First-principles data

HoFe6Al6 intermetallic [No. 71] by r2SCAN meta-GGA -> ρ_calc 6.01 g/cm³, energy above the convex hull of competing phases -6 meV atom⁻¹, Fermi-level density of states 0.46 per eV per atom
RbZnBi intermetallic [No. 194] by MS2 -> ρ_calc 5.63 g/cm³, Fermi-level density of states 0.02 per eV per atom
calcium magnesium arsenide (CaMg2As2) [No. 164] by r2SCAN meta-GGA -> ρ_calc 3.40 g/cm³, energy above the convex hull of competing phases -107 meV atom⁻¹, atomisation energy per atom 3.39 eV atom⁻¹; vs lab value: density = 3.4 g/cm³ (Al2CaSi2 type, X-ray density)
antifluorite Rh2P by r2SCAN meta-GGA -> ρ_calc 9.42 g/cm³, energy above the convex hull of competing phases -213 meV atom⁻¹, atomisation energy per atom 5.59 eV atom⁻¹, Fermi-level density of states 0.30 per eV per atom; vs lab value: density = 9.13 g/cm³ (cubic)
barium bismuth oxide (Ba4Bi2O9) [No. 2] by r2SCAN meta-GGA -> ρ_calc 7.02 g/cm³, energy above the convex hull of competing phases -12 meV atom⁻¹, atomisation energy per atom 4.70 eV atom⁻¹
Hf15SiO32 [P1] by r2SCAN+rVV10 -> ρ_calc 9.83 g/cm³, energy above the convex hull of competing phases 52 meV atom⁻¹, atomisation energy per atom 7.86 eV atom⁻¹
scandium chromium germanide (ScCrGe2) [No. 55] by r2SCAN meta-GGA -> ρ_calc 6.02 g/cm³, energy above the convex hull of competing phases -26 meV atom⁻¹, atomisation energy per atom 4.33 eV atom⁻¹, Fermi-level density of states 0.37 per eV per atom
lanthanum palladium phosphide (LaPdP) [No. 194] by r2SCAN meta-GGA -> ρ_calc 7.24 g/cm³, energy above the convex hull of competing phases -82 meV atom⁻¹, atomisation energy per atom 5.25 eV atom⁻¹, Fermi-level density of states 0.16 per eV per atom
holmium aluminum carbide (Ho3AlC3) [No. 62] by r2SCAN meta-GGA -> ρ_calc 8.66 g/cm³, energy above the convex hull of competing phases 75 meV atom⁻¹
aluminum hydride (AlH3) [No. 167] by r2SCAN meta-GGA -> ρ_calc 1.49 g/cm³, atomisation energy per atom 2.72 eV atom⁻¹; vs lab value: density = 1.42 g/cm³, cohesive energy = 2.67 eV per atom
tin niobium sulfide (SnNbS2) [No. 194] by r2SCAN meta-GGA -> ρ_calc 5.42 g/cm³, energy above the convex hull of competing phases -1 meV atom⁻¹, atomisation energy per atom 4.86 eV atom⁻¹, Fermi-level density of states 0.28 per eV per atom; vs lab value: density = 5.51 g/cm³ (X-ray density, X-ray powder diffraction)
L12 Ni3Sn [Pm-3m] by r2SCAN meta-GGA -> ρ_calc 9.76 g/cm³, atomisation energy per atom 4.43 eV atom⁻¹, Fermi-level density of states 0.534 per eV per atom
Sc3Fe8Al intermetallic [No. 156] by r2SCAN meta-GGA -> ρ_calc 5.94 g/cm³, energy above the convex hull of competing phases 43 meV atom⁻¹, atomisation energy per atom 4.56 eV atom⁻¹, Fermi-level density of states 0.60 per eV per atom
Li2HgSnTe4 [I-42m] by r2SCAN meta-GGA -> ρ_calc 5.31 g/cm³, energy above the convex hull of competing phases -8 meV atom⁻¹, atomisation energy per atom 2.57 eV atom⁻¹
PrNiHg [Cmcm] by r2SCAN meta-GGA -> ρ_calc 10.03 g/cm³, Fermi-level density of states 0.71 per eV per atom
rhombohedral Bi2Te3 by r2SCAN+rVV10 -> ρ_calc 7.59 g/cm³, energy above the convex hull of competing phases -64 meV atom⁻¹, atomisation energy per atom 2.79 eV atom⁻¹; vs lab value: density = 7.74 g/cm³ (hexagonal, 298 K), cohesive energy = 2.34 eV per atom (heats of formation)
silver titanium selenide (AgTi3Se6) [No. 148] by DFT (PBEsol) -> ρ_calc 5.76 g/cm³, energy above the convex hull of competing phases 22 meV atom⁻¹, Fermi-level density of states 0.43 per eV per atom
PdTl2 [I4/mcm] by r2SCAN meta-GGA -> ρ_calc 12.65 g/cm³, energy above the convex hull of competing phases 5 meV atom⁻¹, atomisation energy per atom 2.92 eV atom⁻¹, Fermi-level density of states 0.40 per eV per atom
Cu2CdGeTe2S2 [No. 5] by r2SCAN meta-GGA -> ρ_calc 5.50 g/cm³, energy above the convex hull of competing phases 42 meV atom⁻¹, atomisation energy per atom 3.24 eV atom⁻¹
Y3PSe2 [No. 71] by r2SCAN meta-GGA -> ρ_calc 5.35 g/cm³, energy above the convex hull of competing phases 3 meV atom⁻¹, atomisation energy per atom 5.52 eV atom⁻¹, Fermi-level density of states 0.36 per eV per atom
Sr2EuTaO6 [R-3] by r2SCAN meta-GGA -> ρ_calc 6.91 g/cm³, energy above the convex hull of competing phases 11 meV atom⁻¹, atomisation energy per atom 6.33 eV atom⁻¹
SrPd2Sb2 [P4/nmm] by r2SCAN meta-GGA -> ρ_calc 7.70 g/cm³, energy above the convex hull of competing phases -26 meV atom⁻¹, atomisation energy per atom 3.85 eV atom⁻¹, Fermi-level density of states 0.41 per eV per atom
CsK2Au7 [Amm2] by r2SCAN meta-GGA -> ρ_calc 9.67 g/cm³, energy above the convex hull of competing phases 4 meV atom⁻¹, atomisation energy per atom 2.95 eV atom⁻¹, Fermi-level density of states 0.23 per eV per atom
Sc4PdZn3 intermetallic [No. 229] by r2SCAN meta-GGA -> ρ_calc 5.47 g/cm³, energy above the convex hull of competing phases 0 meV atom⁻¹, atomisation energy per atom 3.61 eV atom⁻¹, Fermi-level density of states 0.70 per eV per atom
NiPtSi2 [P21/m] by r2SCAN meta-GGA -> ρ_calc 9.51 g/cm³, energy above the convex hull of competing phases -7 meV atom⁻¹, atomisation energy per atom 5.51 eV atom⁻¹, Fermi-level density of states 0.34 per eV per atom
zinc beryllium telluride (ZnBe2Te3) [No. 44] by r2SCAN meta-GGA -> ρ_calc 5.27 g/cm³, energy above the convex hull of competing phases 11 meV atom⁻¹, atomisation energy per atom 3.14 eV atom⁻¹
lanthanum bismuth oxide (LaBiO3) [No. 161] by r2SCAN meta-GGA -> ρ_calc 7.68 g/cm³, energy above the convex hull of competing phases 83 meV atom⁻¹, atomisation energy per atom 5.40 eV atom⁻¹
Ca4NH5 [P-3m1] by r2SCAN+rVV10 -> ρ_calc 2.04 g/cm³, energy above the convex hull of competing phases 126 meV atom⁻¹, atomisation energy per atom 3.22 eV atom⁻¹
Hg3BeS4 [I-42m] by r2SCAN meta-GGA -> ρ_calc 6.84 g/cm³, energy above the convex hull of competing phases 50 meV atom⁻¹, atomisation energy per atom 2.56 eV atom⁻¹
lithium vanadium oxide (Li2V6O13) [No. 12] by r2SCAN meta-GGA -> ρ_calc 3.80 g/cm³, energy above the convex hull of competing phases 51 meV atom⁻¹, atomisation energy per atom 5.82 eV atom⁻¹, Fermi-level density of states 0.32 per eV per atom
barium zirconium telluride (BaZrTe3) [No. 62] by r2SCAN+rVV10 -> ρ_calc 6.06 g/cm³, energy above the convex hull of competing phases -2 meV atom⁻¹, atomisation energy per atom 4.63 eV atom⁻¹
NiPSe3 [No. 12] by r2SCAN+rVV10 -> ρ_calc 5.05 g/cm³, energy above the convex hull of competing phases -41 meV atom⁻¹, atomisation energy per atom 3.59 eV atom⁻¹